We ran PBE on the B2 CoFe(110) surface (No. 221) (film thickness 15.8 Å) (remark: doubtful: it includes the strain energy of another functional's geometry) and found that its surface energy is 2.59 J/m². When the cubic niobium carbide(110) surface (film thickness 14.3 Å) is calculated with LDA (remark: doubtful: it includes the strain energy of another functional's geometry), the surface energy is 3.41 J/m². Experimentally, NbC (Fm-3m) has a mean surface energy of 2.35 J/m². When the NbTi(100) surface (No. 65) (film thickness 4.8 Å) is calculated with PET-OMat-S (machine-learned potential), the surface energy is 1.70 J/m². We ran PBE on the Si2CGe(11-20) surface (No. 156) (film thickness 8.6 Å) (remark: doubtful: it includes the strain energy of another functional's geometry) and found that its surface energy is 0.05 J/m².